Simulation summary

## Li8TiGeO8 (Amm2, #38)
DFT-r2SCAN results
remark: doubtful: it includes the strain energy of another functional's geometry
formation energy: -2.33 eV/atom